Task: estimate the HSE06 on r2SCAN geometries result for an In atom (bonded to 6 O; 2.83 Å from the defect) at interstitial H (charge +1; as a hydroxyl; nearest metals In at 2.7 Å, In at 2.7 Å, In at 2.8 Å, In at 3.1 Å and In at 3.3 Å) in In2O3 in the amorphous state (remark: such values missed their lab check, which had only other elements; a learned potential made the glass; includes a lasting rearrangement of the glass; the sign means little, as η is near 1).
Answer: ¹¹⁵In quadrupolar coupling constant C_Q 129 MHz

Q: What does r²SCAN give for an In atom (bonded to 5 O; 3.88 Å from the defect) (the higher in coupling of 2 such) at an O vacancy holding one H (charge +1; as H on metal; the missing O was bonded to 1 In, 1 Ga and 2 Zn; nearest metals In at 1.9 Å, Zn at 2.0 Å, Zn at 2.1 Å, Ga at 2.2 Å and Ga at 3.6 Å) in amorphous In-Ga-Zn-O (In:Ga:Zn = 2:1:1) (remark: such values missed their lab check, which had only other elements; a learned potential made the glass; the sign means little, as η is near 1)?
A: The ¹¹⁵In quadrupolar coupling constant C_Q is 253 MHz and the quadrupolar asymmetry parameter η_Q is 0.91.

Task: estimate the HSE06 on r2SCAN geometries result for an In atom (bonded to 4 O; 2.87 Å from the defect) at interstitial H (charge -1; as H on metal; nearest metals Zn at 1.7 Å, In at 1.9 Å, Zn at 2.9 Å, In at 2.9 Å and In at 3.4 Å) in low-density non-crystalline InGaZnO4 (mass density 5.53 g/cm³) (remark: such values missed their lab check, which had only other elements; a learned potential made the glass; usually not the lowest form at this charge).
Answer: ¹¹⁵In quadrupolar coupling constant C_Q -160 MHz

Q: What does r²SCAN give for an In atom (bonded to 6 O; 2.83 Å from the defect) at interstitial H (charge +1; as a hydroxyl; nearest metals Zn at 2.3 Å, Zn at 2.6 Å, Zn at 2.6 Å, In at 2.7 Å and In at 2.8 Å) in amorphous In-Ga-Zn oxide (In:Ga:Zn = 1:1:2) (remark: such values missed their lab check, which had only other elements; a learned potential made the glass)?
A: The ¹¹⁵In quadrupolar coupling constant C_Q is 238 MHz and the quadrupolar asymmetry parameter η_Q is 0.43.

Q: What does HSE06 on r2SCAN geometries give for an In atom (bonded to 5 O; 3.76 Å from the defect) at an O vacancy holding one H (charge -1; as H on metal; the missing O was bonded to 2 In and 2 Zn; nearest metals Zn at 2.0 Å, Zn at 2.1 Å, In at 2.1 Å, In at 2.3 Å and In at 3.7 Å) in amorphous In-Ga-Zn-O (In:Ga:Zn = 5:1:6) (remark: such values missed their lab check, which had only other elements; a learned potential made the glass; metals trap two of the electrons, and in HSE06 such forms are almost never as stable as charge +1; includes a lasting rearrangement of the glass)?
A: The ¹¹⁵In quadrupolar coupling constant C_Q is -247 MHz.

Q: What does r2SCAN with semicore states give for an In atom (bonded to 5 O at 2.00 to 2.25 Å) in amorphous In-Ga-Zn-O (In:Ga:Zn = 4:1:1) (quenched structure 3, no defects) (remark: such values missed their lab check, which had only other elements; a learned potential made the glass; the sign means little, as η is near 1)?
A: The ¹¹⁵In quadrupolar coupling constant C_Q is -155 MHz.

Task: estimate the LAK on r2SCAN geometries result for an In atom (bonded to 6 O at 2.07 to 2.49 Å) in amorphous In-Ga-Zn-O (In:Ga:Zn = 2:1:2) (quenched structure 3, no defects) (remark: such values missed their lab check, which had only other elements; a learned potential made the glass).
Answer: ¹¹⁵In quadrupolar coupling constant C_Q -258 MHz

Q: What does LAK on r2SCAN geometries give for an In atom (bonded to 6 O; 3.64 Å from the defect) at an O vacancy holding one H (charge +1; as H on metal; the missing O was bonded to 3 In and 1 Zn; nearest metals Zn at 1.6 Å, In at 2.1 Å, In at 2.6 Å, Zn at 3.0 Å and In at 3.0 Å) in amorphous In-Ga-Zn oxide (In:Ga:Zn = 5:1:3) (remark: such values missed their lab check, which had only other elements; a learned potential made the glass)?
A: The ¹¹⁵In quadrupolar coupling constant C_Q is 202 MHz.

Task: estimate the HSE06 on r2SCAN geometries result for an In atom (bonded to 6 O at 2.08 to 2.27 Å) in amorphous In-Ga-Zn oxide (In:Ga:Zn = 3:1:1) (defect-free, quenched sample 1) (remark: such values missed their lab check, which had only other elements; a learned potential made the glass).
Answer: ¹¹⁵In quadrupolar coupling constant C_Q 108 MHz

Q: What does HSE06 on r2SCAN geometries give for an In atom (bonded to 5 O; 2.90 Å from the defect) at interstitial H (charge -1; as a hydroxyl; nearest metals In at 2.5 Å, In at 2.7 Å, Ga at 2.8 Å, In at 2.8 Å and In at 2.9 Å) in amorphous In-Ga-Zn-O (In:Ga:Zn = 2:2:1) (remark: such values missed their lab check, which had only other elements; a learned potential made the glass; metals trap two of the electrons, and in HSE06 such forms are almost never as stable as charge +1)?
A: The ¹¹⁵In quadrupolar coupling constant C_Q is -367 MHz.

Task: estimate the r2SCAN with semicore states result for an In atom (bonded to 6 O at 2.12 to 2.28 Å) in amorphous In-Ga-Zn-O (In:Ga:Zn = 3:1:2) (quenched structure 5, no defects) (remark: such values missed their lab check, which had only other elements; a learned potential made the glass).
Answer: ¹¹⁵In quadrupolar coupling constant C_Q -109 MHz

Q: What does r²SCAN give for an In atom (bonded to 6 O; 3.62 Å from the defect) at an O vacancy holding one H (charge -1; as H on metal; the missing O was bonded to 3 In and 1 Ga; nearest metals Ga at 1.3 Å, In at 1.7 Å, In at 2.6 Å, In at 2.6 Å and In at 3.7 Å) in non-crystalline In-Ga oxide of metal composition In:Ga = 3:1 (remark: such values missed their lab check, which had only other elements; a learned potential made the glass; metals trap two of the electrons, and in HSE06 such forms are almost never as stable as charge +1)?
A: The ¹¹⁵In quadrupolar coupling constant C_Q is -121 MHz and the quadrupolar asymmetry parameter η_Q is 0.21.

Q: What does r²SCAN give for an In atom (bonded to 5 O; 3.52 Å from the defect) at an O vacancy holding one H (charge +1; as H on metal; the missing O was bonded to 2 In and 1 Ga; nearest metals Ga at 1.7 Å, In at 2.1 Å, In at 3.3 Å, In at 3.5 Å and Ga at 3.6 Å) in amorphous In-Ga-Zn-O (In:Ga:Zn = 2:3:1) (remark: such values missed their lab check, which had only other elements; a learned potential made the glass)?
A: The ¹¹⁵In quadrupolar coupling constant C_Q is -238 MHz and the quadrupolar asymmetry parameter η_Q is 0.42.

Task: estimate the HSE06 on r2SCAN geometries result for an In atom (bonded to 6 O; to 5 O without the defect; 2.71 Å from the defect) at interstitial H (charge -1; as a hydroxyl; nearest metals In at 2.6 Å, In at 2.7 Å, In at 2.7 Å, Zn at 2.9 Å and Zn at 3.1 Å) in non-crystalline In-Zn oxide of metal composition In:Zn = 1:1 (remark: such values missed their lab check, which had only other elements; a learned potential made the glass; metals trap two of the electrons, and in HSE06 such forms are almost never as stable as charge +1; includes a lasting rearrangement of the glass).
Answer: ¹¹⁵In quadrupolar coupling constant C_Q 148 MHz

Q: What does HSE06 on r2SCAN geometries give for an In atom (bonded to 6 O at 2.12 to 2.33 Å) in amorphous In-Ga-Zn oxide (In:Ga:Zn = 10:1:1) (defect-free, quenched sample 3) (remark: such values missed their lab check, which had only other elements; a learned potential made the glass)?
A: The ¹¹⁵In quadrupolar coupling constant C_Q is 165 MHz.

Q: What does r2SCAN with semicore states give for an In atom (bonded to 5 O at 1.99 to 2.41 Å) in amorphous In-Ga-Zn-O (In:Ga:Zn = 1:1:4) (quenched structure 3, no defects) (remark: such values missed their lab check, which had only other elements; a learned potential made the glass; the sign means little, as η is near 1)?
A: The ¹¹⁵In quadrupolar coupling constant C_Q is 347 MHz.